| formula | space group | system | functional | remark | result |
|---|---|---|---|---|---|
| CoPt<sub>3</sub> | No. 47 | point defect Zn<sub>Pt</sub> (next to 4 Co and 8 Pt), 16.7% Zn doping | OFR2 | - | average DOS within approximately ±0.4 eV of the Fermi level 0.979 states/eV per atom; electron spin polarization in an energy window around E<sub>F</sub> -39.34 %; total magnetization of the cell 4.923 μB; largest on-site spin moment 1.956 μB |
| NbW<sub>2</sub>S<sub>3</sub>Te<sub>3</sub> | No. 8 | - | r2SCAN+D3(BJ) | - | average nearest-neighbor distance around Te (CN = 3) 2.751 Å |
| SnGe | C2/m | - | GGA-PBEsol | - | atomic volume 28.5 A^3/atom |
| Ti<sub>2</sub>VC<sub>3</sub> | No. 139 | - | GGA-PBEsol | - | bulk modulus K 286 GPa |
| lithium ytterbium oxide | - | (001) surface slab, approximately 7 Å thick, with Fe on the outermost Yb sites | HSE06 | - | net spin moment 0.75 Bohr magnetons per atom |
| Bi2OS2 | P4/nmm | - | r2SCAN+D4 | - | median of the optical transition energies 3.335 eV |
| C15 TiCr<sub>2</sub> | - | - | TM | - | average DOS within approximately ±0.4 eV of the Fermi level 0.639 states/eV per atom |
| LaCo2 | P6/mmm | (11-20) surface, 9.7 Å film | HSE06 | doubtful: it includes the strain energy of another functional's geometry | γ<sub>surf</sub> 0.96 J/m^2 |
| AgTeI | C2/m | (010) surface, 4.2 Å film | GGA-PBEsol | - | γ<sub>surf</sub> 0.29 J/m^2 |
| ZrTiN (010) surface | No. 12 | film thickness 4.7 Å | HSEsol | - | average DOS within approximately ±0.2 eV of the Fermi level 0.544 states/eV per atom |
| Hf<sub>2</sub>V<sub>2</sub>C<sub>3</sub> (001) surface | No. 12 | film thickness 10.0 Å | r²SCAN | - | average DOS within approximately ±0.2 eV of the Fermi level 0.450 states/eV per atom; electron spin polarization in an energy window around E<sub>F</sub> 37.55 %; largest on-site spin moment 1.196 μB |
| Cs<sub>2</sub>PdH<sub>2</sub> | No. 139 | - | optPBE-vdW | - | calculated largest eigenvalue gap in the neighborhood of the Fermi level 1.388 eV; calculated energy gap between occupied and unoccupied states 1.388 eV |
| Be<sub>2</sub>HgZnSe<sub>4</sub> (010) surface | No. 8 | film thickness 9.7 Å | r²SCAN | - | calculated smallest direct gap 2.057 eV |
| HfFe<sub>6</sub>Ga<sub>6</sub> | No. 71 | point defect Vac<sub>Fe</sub><sup>0</sup> (site 2 of 2), 26-atom host supercell | HSE06 | - | average DOS within approximately ±0.4 eV of the Fermi level 0.323 states/eV per atom; electron spin polarization in an energy window around E<sub>F</sub> -21.11 %; total magnetization of the cell 28.88 μB; largest on-site spin moment 3.022 μB |
| Hf<sub>2</sub>TaNbO<sub>8</sub> | No. 35 | point defect Vac<sub>O</sub><sup>0</sup> (site 3 of 4), 24-atom host supercell | HSE06 | doubtful: the average over energy may be far from the value at the Fermi level itself, and can even change the other way | average DOS within approximately ±0.4 eV of the Fermi level 0.167 states/eV per atom |
| CdHg<sub>2</sub>ZnS<sub>4</sub> (100) surface | No. 121 | film thickness 14.3 Å | GGA-PBEsol | - | γ<sub>surf</sub> 0.69 J/m^2 |
| uranium nitride chloride | No. 129 | - | GGA-PBEsol | doubtful | average DOS within approximately ±0.4 eV of the Fermi level 1.605 states/eV per atom; electron spin polarization in an energy window around E<sub>F</sub> 94.08 % |
| AgAuLiPO<sub>4</sub> | No. 82 | - | r²SCAN | doubtful: the cell and its end members may not have kept one structure | enthalpy of mixing ΔH<sub>mix</sub> from the I-4 end members Ag<sub>2</sub>LiPO<sub>4</sub> and Au<sub>2</sub>LiPO<sub>4</sub> 1.893 meV/atom |
| Ir<sub>5</sub>Al<sub>6</sub> | No. 12 | point defect Cd<sub>Al</sub> (12-fold site), site fraction 1/18 | GGA-PBEsol | - | average DOS within approximately ±0.4 eV of the Fermi level 0.262 states/eV per atom |
| VIn<sub>2</sub>AlO<sub>6</sub> | No. 146 | - | r²SCAN | - | largest on-site spin moment 1.638 μB |
| Fe<sub>6</sub>CoNi<sub>5</sub> | No. 123 | point defect Ir<sub>Co</sub>, site fraction 1/4 | GGA-PBEsol | - | average DOS within approximately ±0.4 eV of the Fermi level 0.978 states/eV per atom; electron spin polarization in an energy window around E<sub>F</sub> -14.10 %; total magnetization of the cell 76.56 μB; largest on-site spin moment 2.604 μB |
| Ru<sub>3</sub>AuAl<sub>4</sub> | No. 47 | point defect Pd<sub>Ru</sub> (14-fold site), site fraction 1/12 | r²SCAN | - | substitution energy -0.05 eV |
| Cd2SeTe | P4/nmm | (100) surface, 6.2 Å film | LDA | doubtful | average DOS within approximately ±0.2 eV of the Fermi level 0.428 states/eV per atom |
| Co<sub>2</sub>NiPtCu<sub>6</sub> | No. 6 | - | EAM (force field) | - | atomic volume 11.6 A^3/atom |